r2SCAN shifted to the HSE06 gap run on SrNb2V2O11 (strontium niobium vanadium oxide) (R-3m) finished: RI (long-wavelength limit) = 2.09, clamped-ion dielectric permittivity ε(∞) = 4.38, n at 589 nm = 2.17, birefringence in the long-wavelength limit = 0.010, birefringence value (Δn) at λ = 589 nm = 0.001, constringence = 18